DFT results

According to r2SCAN meta-GGA, MgNb2Ir2Zn3 in I-42d has a modulus of rigidity (G) of 51 GPa and a Young's modulus E of 140 GPa.
According to r2SCAN+rVV10, In2S3 in Cmc21 has a modulus of rigidity (G) of 16 GPa and a Young's modulus E of 42 GPa.
According to r2SCAN meta-GGA, HfTaCuGeSi2S in P4/nmm has a modulus of rigidity (G) of 95 GPa and a Young's modulus E of 237 GPa.
According to r2SCAN meta-GGA, CsV7O16 in P-4 has a modulus of rigidity (G) of 17 GPa and a Young's modulus E of 43 GPa.
At the r2SCAN meta-GGA level, Hf4Ta4GeSi8As3SeS3 in P4mm shows a modulus of rigidity (G) of 94 GPa and a Young's modulus E of 231 GPa.
According to r2SCAN meta-GGA, Ag2AlTe3 in Cc has a modulus of rigidity (G) of 9 GPa and a Young's modulus E of 25 GPa.
According to r2SCAN+rVV10, CsLi2TlTiO4 in Ima2 has a modulus of rigidity (G) of 24 GPa and a Young's modulus E of 60 GPa.
According to r2SCAN+rVV10, tin diselenide in I41/acd has a modulus of rigidity (G) of 12 GPa and a Young's modulus E of 29 GPa.
At the r2SCAN meta-GGA level, Co3Ni in Pm-3n shows a modulus of rigidity (G) of 45 GPa and a Young's modulus E of 125 GPa.
At the r2SCAN meta-GGA level, Ba3PO2N2H in Pnma shows a modulus of rigidity (G) of 35 GPa and a Young's modulus E of 91 GPa.
According to r2SCAN meta-GGA, ScNbSi2O8 in I-4m2 has a modulus of rigidity (G) of 112 GPa and a Young's modulus E of 288 GPa.
According to r2SCAN meta-GGA, NaLi5Ga8Sb2Te12 in P1 has a modulus of rigidity (G) of 15 GPa and a Young's modulus E of 40 GPa.
According to r2SCAN+rVV10, Sr3As4Te4 in Pmn21 has a modulus of rigidity (G) of 14.6 GPa and a Young's modulus E of 37.9 GPa.
According to r2SCAN+rVV10, Zn3BeSe4 in I-42m has a modulus of rigidity (G) of 35 GPa and a Young's modulus E of 90 GPa.
According to DFT (PBEsol), LiMg4PdF12 in P21212 has a modulus of rigidity (G) of 37 GPa and a Young's modulus E of 95 GPa.
At the r2SCAN meta-GGA level, ScGaO3 in C2/m shows a modulus of rigidity (G) of 71 GPa and a Young's modulus E of 185 GPa.
At the r2SCAN+rVV10 level, MgGaAsS in R3m shows a modulus of rigidity (G) of 30 GPa and a Young's modulus E of 79 GPa.
According to r2SCAN meta-GGA, Ti2TcNiCuGa in P3m1 has a modulus of rigidity (G) of 68 GPa and a Young's modulus E of 182 GPa.
At the r2SCAN meta-GGA level, Ti3TaAl2 in P-6m2 shows a modulus of rigidity (G) of 81 GPa and a Young's modulus E of 204 GPa.
At the r2SCAN+rVV10 level, Ga3SbCl6 in P21 shows a modulus of rigidity (G) of 6 GPa and a Young's modulus E of 14 GPa.
According to r2SCAN meta-GGA, Rh3Ge2 in P-3m1 has a modulus of rigidity (G) of 68 GPa and a Young's modulus E of 184 GPa.
At the r2SCAN meta-GGA level, Dy15H4O15F11 in Cm shows a modulus of rigidity (G) of 71 GPa and a Young's modulus E of 184 GPa.
According to r2SCAN meta-GGA, TiPt5Si in P4/mmm has a modulus of rigidity (G) of 96 GPa and a Young's modulus E of 254 GPa.
At the DFT (PBEsol) level, Rb3Zr2I7 in C2/c shows a modulus of rigidity (G) of 8 GPa and a Young's modulus E of 19 GPa.
At the r2SCAN meta-GGA level, KTi2CO2 in P63/mmc shows a modulus of rigidity (G) of 108 GPa and a Young's modulus E of 265 GPa.
At the r2SCAN+rVV10 level, CsNaLiSb in P-3m1 shows a modulus of rigidity (G) of 11 GPa and a Young's modulus E of 26 GPa.
According to r2SCAN+U, Cd3V2O8 in P4332 has a modulus of rigidity (G) of 36 GPa and a Young's modulus E of 96 GPa.
At the r2SCAN meta-GGA level, NaGa2HfSiN5 in Pm shows a modulus of rigidity (G) of 83 GPa and a Young's modulus E of 212 GPa.
According to r2SCAN+rVV10, GeSeS in P21/c has a modulus of rigidity (G) of 8 GPa and a Young's modulus E of 22 GPa.
At the r2SCAN meta-GGA level, HfNiH3 in Cmcm shows a modulus of rigidity (G) of 75 GPa and a Young's modulus E of 197 GPa.
At the r2SCAN meta-GGA level, spinel cadmium indium selenide in Fd-3m shows a modulus of rigidity (G) of 19 GPa and a Young's modulus E of 52 GPa.
At the DFT (PBEsol) level, ZrTaIr2SnSb in P-4m2 shows a modulus of rigidity (G) of 76 GPa and a Young's modulus E of 201 GPa.